First-principles data

Compound  System  Functional  Remark  ¹¹⁵In NQCC (C_Q) [MHz]  Electric-field-gradient (EFG) asymmetry η
amorphous InGaZnO₄  In atom (bonded to 6 O; 2.91 Å from the defect) at interstitial H (charge -1; as a hydroxyl; nearest metals Ga at 2.5 Å, In at 2.7 Å, In at 2.9 Å, In at 2.9 Å and Zn at 3.0 Å)  DFT-r2SCAN  such values missed their lab check, which had only other elements; a learned potential made the glass; it may ionize in a larger cell; metals trap two of the electrons, and in HSE06 such forms are almost never as stable as charge +1; includes a lasting rearrangement of the glass  305  0.66